First-principles data

According to PBEsol, YRhGa [Pnma, No. 62] has a formation energy of -0.90 eV/atom.

According to r2SCAN, NbMnSi [P-62m] has a formation energy of -0.60 eV/atom.

According to r2SCAN, Th3CoSi2 [Pnma, No. 62] has a theoretical band gap of 0.00 eV.

According to r2SCAN, Pr2Pd3P4 [C222, No. 21] has a volume of 18.5 Å³/atom.

According to r2SCAN, CoSeS [P213, No. 198] has a volume of 15.5 Å³/atom.

At the G₀W₀@r²SCAN, before the exciton level, C17H17O2N [P-1, No. 2] shows a theoretical band gap by G0W0, before the exciton of 5.09 eV.

According to r2SCAN, a Pr5Sn3(10-12) slab [P63/mcm, No. 193] has a surface energy of 0.85 J/m2.

According to r2SCAN, Ba2ZnO3 [Pnma] has a bulk modulus of 84 GPa.

According to r2SCAN, the (102) surface of CdIn2GeN4 [I-42m] has a surface energy of 1.62 J/m2.

At the PBEsol level, Sr2NiRh2 [Cmce, No. 64] shows a formation energy of -0.13 eV/atom.

According to r²SCAN+rVV10, Ca2FeH6 [Fm-3m] has a formation energy of -0.62 eV/atom.

According to HSE06, Rb2TeSe4 [C2/m, No. 12] has a theoretical least direct gap of 1.79 eV and a theoretical band gap with spin-orbit coupling of 1.63 eV.

According to HSE06, Na2Ti3O7 [P21/m, No. 11] has a theoretical band gap of 4.81 eV. As measured, Na2Ti3O7 (P21/m) has an optical gap of 3.7 eV (pristine, undoped, UV-vis diffuse reflectance).

At the r2SCAN level, Cs2Ba2O3 [R-3m, No. 166] shows a volume of 26.3 Å³/atom.

At the PBEsol+DMFT at 600 K with no U on the anions and a fixed double counting level, Mn3GaN [Pm-3m, No. 221] (double counting: fixed, bands: pbesol, kelvin: 600) shows a magnetic ions' share of the states at the poorer edge of the gap by DMFT, taken as 0 if there is no gap or a wide band sets it of 0.00 %.

At the r²SCAN+rVV10 level, Cd(NH2)I [Pmma, No. 51] shows a theoretical band gap of 2.75 eV.

According to r2SCAN, Sc3Pd4Sn [Im-3m, No. 229] has a magnetic moment of 0.00 μB/atom.

According to diffusion Monte Carlo on cohesion (with LDA's fixed nodes, against r²SCAN+rVV10), SbAsTeSe2 [R3m, No. 160] has a correction by diffusion Monte Carlo to the cohesive energy of -0.21 eV per atom.

At the HSE06 level, MgCd3Te4 [Amm2, No. 38] shows a theoretical least direct gap of 1.83 eV, a density of 5.16 g/cm³ and an energy above competing phases of 1 meV/atom.

At the HSE06 level, CaBe2P2 [P-3m1] shows a theoretical band gap of 1.38 eV.

At the r²SCAN+rVV10 level, BaSc2Te4 [Pnma, No. 62] shows a volume of 31.9 Å³/atom.

According to r²SCAN+U, ZrV2O6 [Cm, No. 8] has a density of 4.72 g/cm³ and an energy above competing phases of 63 meV/atom.

According to r2SCAN, KTlSiSe3 [C2/m, No. 12] has a density of 4.57 g/cm³, an energy above competing phases of -6 meV/atom and a cohesive energy of 3.39 eV/atom.

At the r2SCAN level, ThTi2O6 [P-31m, No. 162] shows a theoretical band gap of 3.62 eV.

At the r2SCAN level, the (130) surface of Pt2HfSi [Cmcm] shows a work function of 4.68 eV.

At the r²SCAN+U level, Ca5Cu6O12 [P2/c, No. 13] shows a density of 4.58 g/cm³ and an energy above competing phases of 2 meV/atom.

At the PBEsol+DMFT at 600 K with a fixed double counting, paramagnetic level, Ti8C5 [R-3m] shows a paramagnet's gap by DMFT of 0.0 eV, a mass enhancement by DMFT of 1.14, an electronic heat capacity coefficient γ by DMFT, per formula unit of 6.9 mJ/(mol K²), a largest instantaneous local moment along one axis by DMFT of 1.56 μB and a paramagnet's largest lasting local moment along one axis by DMFT of 0.10 μB.

At the r2SCAN level, V2Mn3Ga [P-3m1, No. 164] shows a largest atomic moment of 3.07 μB, a magnetisation of 0.63 T and a size of the spin polarisation at Fermi level of 1 %.

At the r²SCAN+rVV10 level, a Tl4SI2(121) slab [Pbam, No. 55] (remark: perhaps lowered by a distortion) shows a surface energy of 0.24 J/m2.

At the HSE06 level, YCl3 [C2/m, No. 12] shows a theoretical band gap of 5.91 eV.

According to r2SCAN, EuGe3 [P63/mmc, No. 194] has a formation energy of -0.36 eV/atom.

According to r2SCAN, Ba2Sc2O5 [Ima2, No. 46] has a formation energy of -3.41 eV/atom.